Pd-Au compound PdAu₄ (I4/m, no. 87) by r2SCAN => mass density 17.48 g/cc, mean nearest-neighbor separation 2.873 Å, cell parameter a 6.455 Å, cell length c 4.078 Å, average distance from Au to its 12 nearest neighbors 2.887 Å
Zr₅SeS₃ (Cm, no. 8) by SOGGA11 (remark: doubtful: it includes the strain energy of another functional's geometry) => mixing enthalpy with respect to I4/m Zr₅Se₄ and I4/m Zr₅S₄ 2.131 meV per atom
Ag2CdGeSe3Te (Cm), (010) surface, 16.8 Å film by GAM => ionization potential 5.44 eV
CdHg2Te3 (Pm), Bi substituting for Cd (site 1 of 2), 1 in 4 by SOGGA (remark: doubtful) => substitution energy 1.52 eV